Calculated properties

MoSSe, two-dimensional (2D) nanosheet, bilayer, 0° twist, Se at the hollow site by r2SCAN meta-GGA (remark: doubtful) => ionization energy 5.97 eV
InGaS2, sheet by r²SCAN+D4 (remark: doubtful) => ionization energy 6.83 eV
Ga₂TeSe, two-dimensional (2D) nanosheet, two monolayers stacked with a 180° twist, tellurium above gallium by DFT-LDA (remark: doubtful) => ionization energy 5.68 eV
WSeTe, two-dimensional (2D) nanosheet by PW91 (remark: doubtful) => ionization energy 5.23 eV